First-principles data

Formula, Case, Functional, Remark, Result
N_O defect in amorphous InGaZnO4, "at an O site originally bonded to Zn at 1.91 Å, In at 2.09 Å, In at 2.18 Å, In at 2.27 Å, Fermi level at the conduction band minimum, against ½N2 and ½O2", DD-PBE0, "a learned potential made the glass; not checked against measurements, and a related check on crystals missed; a single hole may be bound too weakly; one site in one model", formation energy of the defect in the 0 charge state 4.88 eV
CH2 adsorbed on the Al/Ni-terminated NiAl(110) surface, -, optB88-vdW//rev-vdW-DF2, the same calculation in rev-vdW-DF2 missed its lab check, "E_f (vs. CH4(g), H2(g)) 1.50 eV"